DFT results

Crystal & Case & Functional & Remark & Result \\
\hline
clean TiN(100) & reaction [C4H9S]* + CCTBA → [C4H9S]Co2(CO)5(C6H10)* + CO (CCTBA = dicobalt hexacarbonyl tert-butylacetylene) at a full inhibitor layer of butanethiol (bound by BuSH → C4H9S* + ½ H2; 5.6 per nm²), 1.78 nm² surface unit cell & r2SCAN+rVV10 & not checked against measurements; from a constrained structure, not a true saddle; its electronic state is in doubt; the reference layer relaxed to a lower form & activation energy E_a referenced to the adsorbed state 6.25 eV \\
surface-hydroxylated (-111)-oriented monoclinic HfO2 carrying 2.3 terminally bound and 2.3 bridged OH per nm² & reaction O-H* + MoCl5 → O-MoCl4* + HCl (with that O pulled off the surface), 1.31 nm² surface unit cell & optB88-vdW//r2SCAN+rVV10 & r2SCAN+rVV10 missed its lab check on barriers; a lower path may exist; includes a rearrangement of the surface; other bonds change too & activation energy E_a referenced to the adsorbed state 1.35 eV \\
β-Si3N4(0001) with 6.0 OH and 6.0 NH per nm², carrying the product of O-H* + Mo(PhEt)2 → O-Mo(PhEt)(PhEt·H)* & reaction Mo(PhEt)(PhEt·H)* + H2 → MoH(PhEt)(PhEt·H)* + H* (with that H on an atom that held the fragment), 1.50 nm² cell & rev-vdW-DF2//r2SCAN+rVV10 & not checked against measurements; a lower path may exist; the reference surface relaxed to a lower form; the slab has a lower form; the surface rearranged as it relaxed & activation energy E_a referenced to the adsorbed state 0.88 eV; E_TS relative to the separated reactants 0.80 eV \\
dried non-crystalline SiO2 featuring exposed, strained Si sites and free OH groups at an areal density of 1.4 nm⁻² & reaction [C6H5N]H* + Ru(EtCp)2 → [C6H5N]Ru(EtCp)* + EtCpH (Ru(EtCp)2 = bis(ethylcyclopentadienyl)ruthenium) at a full inhibitor layer of aniline (bound by aniline → C6H6N* + H*; 1.4 per nm²), less one molecule per cell,, 1.45 nm² surface unit cell & ωB97M-V//r2SCAN+rVV10 & not checked against measurements; crowded by its periodic images; one patch of a glass that a learned potential made; the slab has a lower form & activation energy E_a referenced to the adsorbed state 3.30 eV \\